First-principles data

Ba2PCl in R-3m; r²SCAN+rVV10; n(Ba 5p) per atom summed over filled states 6.0; Ba 5p-band center vs. VBM (occupied states) -12.73 eV; n(P 3p) per atom summed over filled states 5.0; P 3p-band center vs. VBM (occupied states) -0.32 eV; n(Cl 3p) per atom summed over filled states 5.8; Cl 3p-band center vs. VBM (occupied states) -4.59 eV
Ca2ZnSi in P2_1/m; r2SCAN; interband imaginary permittivity ε″ at 3 eV 11; interband imaginary permittivity ε″ at 5 eV 5.6
Y4SnN3 in P6_3/mmc; r2SCAN; Fermi-level density of states g(EF) in the presence of SOC 0.16 per eV per atom
RbHgRhF6 in P312; r2SCAN; V/N 19 Å^3/atom
Ti4VS8 in C2/m; r2SCAN; magnetization M 0.0 Bohr magnetons per atom
Ta3Nb6Rh in P2_1/m; r2SCAN; Nb–Rh nearest-neighbor distance 2.75 Å; Ta–Nb nearest-neighbor distance 2.77 Å; NN Nb–Nb separation 2.82 Å
VWO4 in P-1; r²SCAN+U; W–O nearest-neighbor distance 1.84 Å; V–O nearest-neighbor distance 1.97 Å
CoPtTe4 in P2/m; r²SCAN+rVV10; G-modulus 31.4 GPa; Young's modulus 79.3 GPa; Poisson ratio 0.26; volumetric mass density 8.91 g/cm3; bulk modulus under hydrostatic loading 48.0 GPa; universal anisotropy index (5G_V/GR + KV/KR − 6) 1.6